Simulation summary

Crystal	Symmetry	Case	Method	Theoretical lowest direct bandgap [eV]	Energy difference ΔE with respect to the unstrained lattice [meV/atom]	Uniaxial stress (tension positive) [GPa]
Br8MgPb2Zn	C2/m	[010] axis strained uniaxially by -4.5%	HSE06+D3(BJ)	3.574	8.078	-2.041